When MgPb3Se2Te2 [Cmmm, orthorhombic] is calculated with GGA-PBEsol, the formation enthalpy is -0.55 eV atom⁻¹.